First-principles data

Task: estimate the DFT-r2SCAN result for PdRhFe2 [#123].
Answer: nearest neighbours (Fe–Rh) 2.59 Å and nearest neighbours (Fe–Pd) 2.68 Å

Q: What does r2SCAN+rVV10 give for LaSrKBr6 [#163]?
A: The nearest neighbours (La–Br) is 2.94 Å, the nearest neighbours (Sr–Br) is 3.04 Å and the nearest neighbours (K–Br) is 3.26 Å.

Task: estimate the DFT-r2SCAN result for Al2Os2LaB [#123].
Answer: nearest neighbours (Os–B) 2.12 Å, nearest neighbours (Os–Al) 2.56 Å and nearest neighbours (La–B) 2.83 Å

Q: What does r2SCAN+rVV10 give for C15H10Br2N2O2 [#2]?
A: The nearest neighbours (C–H) is 1.08 Å, the nearest neighbours (C–N) is 1.32 Å, the nearest neighbours (C–O) is 1.35 Å, the nearest neighbours (C–C) is 1.36 Å and the nearest neighbours (C–Br) is 1.89 Å.